DFT results

| Formula | Case | Method | Remark | Result |
|---|---|---|---|---|
| H$_2$* → 2 H* on acac-precovered Rh(111) (1.3 acac/nm²) | 1.57 nm² cell, acac: acetylacetonate | harmonic transition-state theory on RPBE//rev-vdW-DF2 | - | lg(k$_{rev}$/s⁻¹) at 300 °C, site-normalised, unit coverages 8.9; log10 γ (reaction probability per gas-phase collision with the surface, no blocking by the layer, 300 °C) -0.3 |
| the reaction MoH(Cp)* → MoH* + (Cp)* on Si-terminated tetragonal MoSi2(112) | - | harmonic transition-state theory on RPBE//rev-vdW-DF2 | the surface itself rearranges; no saddle, and the path may rise further | lg(k$_{rev}$/s⁻¹) at 300 °C, site-normalised, unit coverages 13.1 |
| dissociation of SiH$_2$N(C(CH$_3$)(NCH$_3$))(CH$_3$)* into SiHN(C(CH$_3$)(NCH$_3$))(CH$_3$)* and H* on Ni/Si-terminated NiSi(111) | - | harmonic transition-state theory on r²SCAN+rVV10//rev-vdW-DF2 | the same calculation in rev-vdW-DF2 missed its lab check on barriers; the surface itself rearranges; the barrier may be too low, as DFT didn't follow the whole path | lg(k$_{rev}$/s⁻¹) at 300 °C, site-normalised, unit coverages 4.3 |
| reaction Al(N(CH3)2)2* → Al(N(CH3)2)* + N(CH3)2* on Al-terminated θ-CuAl2(001) precovered with 13.7 O per nm² | periodic surface cell of 1.46 square nanometres | harmonic transition-state theory on optB88-vdW//rev-vdW-DF2 | the same calculation in rev-vdW-DF2 missed its lab check on clean surfaces' barriers; the surface itself rearranges; the layer rearranges into a lower form than its reference; the layer has a lower arrangement that the search missed; the saddle has no imaginary mode on a rigid slab; may include a further rebuilding of the surface; may be too fast, as any rise to the separated fragments isn't counted | lg(k$_{rev}$/s⁻¹) at 300 °C, site-normalised, unit coverages 7.1 |